| crystal | symmetry | case | method | remark | result |
|---|---|---|---|---|---|
| Fe<sub>4</sub>Co<sub>2</sub>PtNi | P4/mmm | neutral Fe antisite on the Co site, 32-atom cell | GGA-PBEsol | - | average outward displacement of the defect's nearest neighbors 0.025 angstrom; largest displacement magnitude among host-lattice atoms 0.062 angstrom |
| Ti4Ir7Si6 | Im-3m | Nb substituting for Ti, 1 in 8 | MACE-MPA-0 (machine-learned potential) | - | substitutional energy 1.0 eV |
| Ti<sub>4</sub>Tl<sub>3</sub>InSn<sub>4</sub> | Cm | - | r²SCAN | - | average volume per atom 22 Å³ per atom |
| Pd<sub>2</sub>Ge | P31m | substitutional Ag impurity at the Ge site (site 2 of 2), 1 in 9 | MACE-MPA-0 (machine-learned potential) | - | substitutional energy 1.5 eV |
| HfPtS<sub>2</sub>Se<sub>2</sub> | P-3m1 | substitutional I impurity at the Se site, 1 in 8 | r²SCAN+rVV10 | - | substitutional energy 0.9 eV |
| AgCu<sub>2</sub>TiS<sub>4</sub> | I-42m | substitutional Cl impurity at the S site, 1 in 16 | r²SCAN | - | cell parameter a 5.464 angstrom; length of lattice vector c 10.70 angstrom; doped-site bond distance d<sub>avg</sub>, averaged over the 4 nearest neighbours 2.805 angstrom; change in average atomic volume 1.290 % |
| LaCrS<sub>3</sub> | Pnma | (001) surface plane, 19.4 Å film | optB88-vdW | - | net spin moment 0.6 μB/atom |
| Sr<sub>4</sub>HfCoO<sub>8</sub> | Cmmm | neutral Sr-site vacancy (site 2 of 2), 28-atom cell | r²SCAN | - | average outward displacement of the defect's nearest neighbors 0.119 angstrom; largest displacement magnitude among host-lattice atoms 0.253 angstrom |
| RaSr<sub>2</sub>S<sub>3</sub> | P-3m1 | - | r²SCAN | - | theoretical minimum vertical band gap 3.042 eV |
| Pt3AgCu8 | - | (001) film, about 13 Å thick ({111} on the underlying cubic axes), with Ni for the outermost Cu | HISS | doubtful: the cells may differ in a second way, such as a distortion that only some of them made, so their differences needn't come from the stated change | work function φ 4.6 eV |
| MnPd<sub>6</sub>Bi | P4/mmm | substitutional Ni impurity at the Pd site (next to 2 Bi, 2 Mn and 8 Pd), 1 in 24 | GGA-PBEsol | - | electronic density of states near the Fermi level (within about 0.4 eV) 0.698 states/eV per atom; spin polarization near the Fermi level 6.68 %; net μ<sub>spin</sub> per cell 19.08 μ_B; highest spin magnetic moment among all atomic sites 3.983 μ_B |
| Ni<sub>3</sub>Si<sub>4</sub> | C2/m | (001) surface plane, 17.9 Å film | GGA-PBEsol | - | work function φ 4.5 eV |